{"formula": "AuInSn2", "sg": "P-3m1", "xc": "PBEsol", "formation energy [eV/atom]": -0.1}
{"formula": "GeSb2S4", "sg": "R-3m", "xc": "LAK", "formation energy [eV/atom]": 0.0}
{"formula": "C40 CrSi2", "xc": "PBE", "formation energy [eV/atom]": -0.4, "measured": "formation enthalpy = -100.5 kJ/mol (hexagonal, 298 K)"}
{"formula": "CdHgSSe", "sg": "P3m1", "xc": "RPBE", "formation energy [eV/atom]": -0.5}
{"formula": "Sr2NbPbO6", "sg": "P4/mmm", "xc": "PBE", "remark": "doubtful: it includes the strain energy of another functional's geometry", "formation energy [eV/atom]": -2.3}
{"formula": "Sr2SnHfO6", "sg": "P4/mmm", "xc": "MACE-MPA-0 (machine-learned potential)", "formation energy [eV/atom]": -2.9}
{"formula": "In3As2Sb", "sg": "P3m1", "xc": "LDA", "formation energy [eV/atom]": -0.2}
{"formula": "CdHgTe2", "sg": "R3m", "xc": "PBEsol", "formation energy [eV/atom]": -0.3}
{"formula": "Mg2LiPd", "sg": "Fm-3m", "xc": "PET-OMat-S (machine-learned potential)", "formation energy [eV/atom]": -0.5}
{"formula": "CoCdCr4O8", "sg": "F-43m", "xc": "r²SCAN", "remark": "not the ground state", "formation energy [eV/atom]": -2.1}
{"formula": "Nb5C2N3", "sg": "R-3m", "xc": "r²SCAN", "remark": "doubtful: it includes the strain energy of another functional's geometry", "formation energy [eV/atom]": -1.0}
{"formula": "SnO2", "sg": "C2", "xc": "MACE-MPA-0 (machine-learned potential)", "formation energy [eV/atom]": -1.5, "measured": "SnO2 (tetragonal, P42/mnm): formation enthalpy = -577.63 kJ/mol (298 K)"}
{"formula": "FeRu3PtNi3", "sg": "P-4m2", "xc": "PBEsol", "formation energy [eV/atom]": 0.1}
{"formula": "Li2LaAl", "sg": "Fm-3m", "xc": "MACE-MPA-0 (machine-learned potential)", "formation energy [eV/atom]": -0.2}
{"formula": "Pb2SnTiO6", "sg": "R3m", "xc": "PBE", "remark": "doubtful: it includes the strain energy of another functional's geometry", "formation energy [eV/atom]": -1.8}
{"formula": "CuScO2", "sg": "P4/mmm", "xc": "rSCAN", "remark": "doubtful: it includes the strain energy of another functional's geometry", "formation energy [eV/atom]": -2.1}
{"formula": "Hf2TaGeO8", "sg": "Pmm2", "xc": "PBE", "remark": "doubtful: it includes the strain energy of another functional's geometry", "formation energy [eV/atom]": -2.7}
{"formula": "ZnTlInO4", "sg": "R3m", "xc": "PW91", "formation energy [eV/atom]": -1.3}
{"formula": "LuBiAl2O6", "sg": "Fm-3m", "xc": "PBEsol", "formation energy [eV/atom]": -2.7}
{"formula": "Li6ZnS4", "sg": "P63mc", "xc": "r²SCAN+D3(BJ)", "remark": "doubtful: it includes the strain energy of another functional's geometry", "formation energy [eV/atom]": -1.4}
{"formula": "PtMoS4", "sg": "P-6m2", "xc": "r²SCAN", "remark": "doubtful: it includes the strain energy of another functional's geometry", "formation energy [eV/atom]": -0.3}
{"formula": "NiAgIn4", "sg": "I422", "xc": "PBE", "formation energy [eV/atom]": 0.0}
{"formula": "Sn2FeNbO6", "sg": "P4/mmm", "xc": "PBEsol", "formation energy [eV/atom]": -1.7}
{"formula": "MoSSe", "sg": "P-3m1", "xc": "LDA", "remark": "doubtful: it includes the strain energy of another functional's geometry", "formation energy [eV/atom]": -0.9}
{"formula": "CaCd2PSb", "sg": "P3m1", "xc": "PBEsol", "formation energy [eV/atom]": -0.5}
{"formula": "TiNbCo3Al3", "sg": "P-4m2", "xc": "PBEsol", "formation energy [eV/atom]": -0.3}
{"formula": "IrRhPt6", "sg": "P-6m2", "xc": "PBEsol", "formation energy [eV/atom]": 0.1}
{"formula": "PtCoGeSi", "sg": "Pmn21", "xc": "revPBE", "remark": "doubtful: it includes the strain energy of another functional's geometry", "formation energy [eV/atom]": -0.3}
{"formula": "Ni2GeSi", "sg": "Pmn21", "xc": "PBEsol", "formation energy [eV/atom]": -0.5}
{"formula": "Mn2PdAu", "sg": "Fm-3m", "xc": "LDA", "remark": "not the ground state", "formation energy [eV/atom]": 0.2}
{"formula": "La2FeTiS6", "sg": "Fm-3m", "xc": "PBEsol", "formation energy [eV/atom]": -1.4}
{"formula": "NbW3S8", "sg": "P-6m2", "xc": "rev-vdW-DF2", "formation energy [eV/atom]": -1.0}